DFT results

compound	space group	case	theory	remark	relaxation volume (charge +1, Fermi level at the valence band top) [Å³]	relaxation volume (charge +1, Fermi level at the conduction band bottom) [Å³]
θ-Al2O3	C2/m	Mg on Al's site next to Mg on Al's site, in its lowest form at each charge	DD-r²SCAN	not checked against measurements	13.4	20.6